{"compound": "monoclinic Au2CuBa4", "space_group": "C2/m", "method": "r2SCAN meta-GGA", "remark": "doubtful: the cell and its end members may not have kept one structure", "excess enthalpy over a mechanical mixture of C2/m Ba4Au3 and C2/m Ba4Cu3 [meV per atom]": -0.589}